Simulation summary

PBE predicts that BiLi₆KO₆ (R-3m, #166) has a lowest optical phonon at the zone centre (negative if imaginary) of 78.66 cm⁻¹, a mean electronic relative permittivity of 3.832 and a long-wavelength refractive index (mean over directions) of 1.958.
SevenNet-l3i5 (machine-learned potential) predicts that ordered CuSn₀.₅Ge₀.₅O₃ (R3, #146) has a lowest optical phonon at the zone centre (negative if imaginary) of 97.17 cm⁻¹.
PBEsol gives As₂AlNP₂ (P3m1, #156) a lowest optical phonon at the zone centre (negative if imaginary) of 31.26 cm⁻¹.
PET-OMAD-S (machine-learned potential) predicts that ZrSiC2 (P3m1) has a lowest optical phonon at the zone centre (negative if imaginary) of 27.93 cm⁻¹.
PET-OMat-S (machine-learned potential) gives Al₂Cd₃Pd₃ (Pmm2, #25) a lowest optical phonon at the zone centre (negative if imaginary) of 17.03 cm⁻¹.
PBEsol predicts that ThPt2 (Fd-3m) has a lowest optical phonon at the zone centre (negative if imaginary) of 29.48 cm⁻¹.
revPBE+D3 gives ordered ZnS₀.₅Se₀.₅ (P-4m2, #115) (+2.4% (110) biaxial strain, out-of-plane dimension fixed) a lowest optical phonon at the zone centre (negative if imaginary) of 52.32 cm⁻¹.
PBE predicts that half-Heusler SnAuSc (F-43m, #216) (uniaxial strain ∥ [001]: +3%) has a lowest optical phonon at the zone centre (negative if imaginary) of 139.7 cm⁻¹.
LDA predicts that ReTa (Cmmm, #65) (uniaxial strain ∥ [010]: +1%, transverse dimensions constant) has a lowest optical phonon at the zone centre (negative if imaginary) of 140.5 cm⁻¹.
GFN1-xTB (tight binding) gives 3C-SiC (F-43m) (+2% uniaxial strain along [001]) a lowest optical phonon at the zone centre (negative if imaginary) of 676.5 cm⁻¹.
SevenNet-l3i5 (machine-learned potential) gives BiYO2Te (I4mm) a lowest optical phonon at the zone centre (negative if imaginary) of 43.57 cm⁻¹.
PBE gives D022 Ga₃Nb (at 5 GPa) a lowest optical phonon at the zone centre (negative if imaginary) of 108.9 cm⁻¹.
SevenNet-l3i5 (machine-learned potential) predicts that GaTiLa₂O₆ (R-3, #148) has a lowest optical phonon at the zone centre (negative if imaginary) of -52.56 cm⁻¹.
MACE-MPA-0+D3(BJ) (machine-learned potential) gives wurtzite CdS (P6₃mc, #186) (uniaxial strain ∥ [11-20]: +2%) a lowest optical phonon at the zone centre (negative if imaginary) of 35.15 cm⁻¹.
rev-vdW-DF2 gives RuMo (P-6m2, #187) (at 2.5 GPa) a lowest optical phonon at the zone centre (negative if imaginary) of 135.6 cm⁻¹.
PET-OMat-S (machine-learned potential) predicts that Ni₆Co₃Fe₂Mn (Pmm2, #25) has a lowest optical phonon at the zone centre (negative if imaginary) of 114.5 cm⁻¹.
MACE-MPA-0 (machine-learned potential) gives AsGa₂Al₃N₆ (Cm, #8) a lowest optical phonon at the zone centre (negative if imaginary) of 80.82 cm⁻¹.
SevenNet-l3i5 (machine-learned potential) predicts that ordered Na₀.₅Li₀.₅TaO₃ (R3, #146) has a lowest optical phonon at the zone centre (negative if imaginary) of 101.5 cm⁻¹.
PBE predicts that Ca₂NF (P-3m1, #164) has a lowest optical phonon at the zone centre (negative if imaginary) of -56.37 cm⁻¹ and a mean electronic relative permittivity of 4.538.
MACE-MPA-0 (machine-learned potential) gives Ca2HgB2O6 (R-3m) a lowest optical phonon at the zone centre (negative if imaginary) of -181.6 cm⁻¹.
PBEsol predicts that ZnGaInO₄ (R3m, #160) has a lowest optical phonon at the zone centre (negative if imaginary) of 86.48 cm⁻¹.
PBEsol gives ordered Hf₀.₇₅Zr₀.₂₅O₂ (P-42m, #111) (uniaxial strain ∥ [001]: -2%) a lowest optical phonon at the zone centre (negative if imaginary) of 92.05 cm⁻¹, a mean electronic relative permittivity of 5.331, a long-wavelength refractive index (mean over directions) of 2.309 and a birefringence (extraordinary less ordinary index) of -0.120.
MACE-MPA-0 (machine-learned potential) predicts that Sn2PbSi (R3m) has a lowest optical phonon at the zone centre (negative if imaginary) of 29.62 cm⁻¹.
PET-OMat-S (machine-learned potential) predicts that NiRuSi₂ (P2₁, #4) (+1.6% (100) biaxial strain) has a lowest optical phonon at the zone centre (negative if imaginary) of 123.3 cm⁻¹.
SevenNet-0 (machine-learned potential) gives NiCo₂Fe₃ (P-3m1, #164) a lowest optical phonon at the zone centre (negative if imaginary) of 91.08 cm⁻¹.
PBE gives LaBa₂SbO₆ (R-3, #148) (+2% (0001) biaxial strain) a lowest optical phonon at the zone centre (negative if imaginary) of 66.22 cm⁻¹.
r2SCAN gives LuSi (Cmcm, #63) a lowest optical phonon at the zone centre (negative if imaginary) of 111.8 cm⁻¹.
PBE predicts that AgLaOS (P3m1, #156) has a lowest optical phonon at the zone centre (negative if imaginary) of 14.85 cm⁻¹.
SevenNet-0 (machine-learned potential) predicts that TaNb3W4Mo4 (Cm) has a lowest optical phonon at the zone centre (negative if imaginary) of 66.39 cm⁻¹.
PET-OMat-S (machine-learned potential) predicts that CrMoO6 (P4mm) has a lowest optical phonon at the zone centre (negative if imaginary) of -231.3 cm⁻¹.
MACE-MPA-0+D3(BJ) (machine-learned potential) gives ordered Cd₀.₈Zn₀.₂Se₀.₈Te₀.₂ (R3m, #160) a lowest optical phonon at the zone centre (negative if imaginary) of 20.11 cm⁻¹.
PBE gives ordered Mg₀.₂₅Zn₀.₇₅Te (Pmm2, #25) a lowest optical phonon at the zone centre (negative if imaginary) of 46.16 cm⁻¹.